Ag2CuAsS4 (No. 82); r2SCAN; high-frequency dielectric constant ε_∞ 9.96; ionic contribution to the dielectric constant 2.49; n 3.16; optical anisotropy Δn 0.095; optical reflectivity at photon energies below E_g 0.269; electronic polarizability α_e 30.0 Å³ per formula unit